Task: estimate the r2SCAN + spin-orbit coupling result for ordered Hg<sub>0.5</sub>Cd<sub>0.5</sub>Se (P3m1, no. 156) (remark: The undoped crystal's own electrons and holes change the coefficient by 10 μV/K or more up to 10¹⁹ per cm³ at 300 K, up to 10¹⁹ at 600 K and up to 10²⁰ at 900 K, and the second set's often at heavier doping and lower temperature too. Those values, of which some even have their sign reversed, hang on the gap, and on giving electrons and holes the same relaxation time. r2SCAN usually makes a gap too narrow. HSE06 gives these bands a gap of 0.47 eV).
Answer: σ/τ (undoped, 300 K) 0.23 ×10¹⁸ per Ω m s, σ/τ (undoped, 600 K) 0.92 ×10¹⁸ per Ω m s and σ/τ (undoped, 900 K) 1.9 ×10¹⁸ per Ω m s